{"formula": "Pt₂SnS₆", "sg": "#12", "case": "N_S, 4i position, fractional coordinates 0.33, 0, 0.9", "xc": "r2SCAN+rVV10 with HSE06 band edges", "emission FWHM at 300 K for hole capture in charge state -1 [eV]": 0.33}
{"formula": "Zr₁₃S₂₄", "sg": "#2", "case": "(110) facet, terminated by 12 S, with 12 Zr beneath and, on the other side, Zr-terminated, with 12 S beneath", "xc": "r2SCAN meta-GGA", "surface energy averaged over both terminations [J m-2]": 0.21, "azimuthally averaged mean surface stress (tensile > 0) [N/m]": -0.1}